MnP-type NiSi (space group Pnma, orthorhombic), Nᵢ migration, path: the lowest for long-range travel along one line by RPBE (remark: a rival form or path lies close; not checked against measurements) -> migration volume (positive if pressure raises the barrier) 2.3 Å³, slope of the migration barrier with tensile biaxial strain in the (001) plane 30 meV/%, slope of the migration barrier with tensile strain under uniaxial stress along [100] -90 meV/%
Si(111) surface with H termination, reaction SiHSiH3(g) + H* → SiH2(SiH3)* (insertion in a surface bond) at a surface Si atom, 1.15 nm² cell by HSE06-D3(BJ)//r2SCAN+rVV10 (remark: not checked against measurements; a structure isn't fully relaxed) -> reaction energy (from the separated reactants to the product) -3.17 eV
step in which surface-bound Al(CH₃CH(CH₂)CH₃)3 and ScI₃ react to leave Al(CH₃CH(CH₂)CH₃)3I and ScI₂ bound to the (111) face of Al₃Sc terminated by aluminum and scandium by r2SCAN+rVV10//rev-vdW-DF2 (remark: this method puts whole depositions too far uphill; an adsorbate has partly split) -> reaction energy (each species adsorbed separately) 1.08 eV
a 5-atom Ag cluster on TiN(111), with a full layer of F in the places of the next N, lowest form found, unreacted with the surface by PBEsol (remark: the same calculation in r2SCAN+rVV10 missed its lab check; a larger cell may hold a lower, longer shape; an idealized termination) -> binding energy per atom against isolated adatoms (positive if bound) 1.45 eV, energy to detach one atom as an isolated adatom 1.86 eV, energy per atom relative to the bulk metal 1.60 eV, binding energy per atom against free atoms (positive if bound) 1.49 eV, energy to split into adsorbed clusters of 3 and 2 atoms 1.93 eV
a-SiOCN containing 11 at.% H (Si₄₀O₄₀N₁₈C₁₀H₁₄ cell), reaction Si-C + HF → Si-F + H-C of one molecule with one Si-C bond, at one 1.98 Å bond picked for a low transition state, with the attacked Si bonded to 2 O, 1 N and 1 C, and the leaving C to 2 H and 2 Si at angles of 97°, 109° and 140° to the bond by r2SCAN on r2SCAN+rVV10 geometries (remark: barely checked against measurements; the glass is a bond-switching model; probably about 0.2 eV too low, to judge by coupled cluster on molecules) -> transition-state energy (relative to the free gas and the empty glass) 0.66 eV, activation barrier (from the molecule's lowest state beside the bond) 1.12 eV
amorphous Ga2O3, O atom (bonded to 3 Ga; 3.38 Å from the defect) at an O vacancy holding two H (charge +2; as one H on metal and a hydroxyl; the missing O was bonded to 3 Ga; nearest metals Ga at 1.8 Å, Ga at 1.9 Å, Ga at 2.4 Å, Ga at 3.1 Å and Ga at 3.5 Å) by r2SCAN (remark: not checked against measurements; a learned potential made the glass; without the cell's charged background, about 0.2 eV higher per unit of positive charge; with the core hole its sign may differ) -> initial-state O 1s binding-energy shift (relative to its element's mean in the defect-free film) -0.06 eV, initial-state O 1s binding-energy shift (relative to the same atom without the defect) -0.08 eV
H₂(ads) → 2 H(ads) on Ir(111) covered with 7.8 CH nm⁻², 1.03 nm² cell by RPBE//rev-vdW-DF2 (remark: a stray imaginary mode, so a lower structure may lie near; the saddle is mainly another motion than the bond's breaking; the clean surface's value is doubtful) -> energy of the transition state less that on the clean surface, both relative to the gas 0.26 eV
amorphous 4:1:1 indium-gallium-zinc oxide, O atom (bonded to 3 In and 1 Zn; 3.15 Å from the defect) at an O vacancy (charge +2; the missing O was bonded to 4 In; nearest metals In at 2.3 Å, In at 2.3 Å, In at 2.5 Å, In at 2.6 Å and Ga at 3.7 Å) by r2SCAN (remark: not checked against measurements; a learned potential made the glass; without the cell's charged background, about 0.2 eV higher per unit of positive charge; with the core hole its sign may differ) -> initial-state O 1s binding-energy shift (relative to its element's mean in the defect-free film) 0.24 eV, initial-state O 1s binding-energy shift (relative to the same atom without the defect) 0.32 eV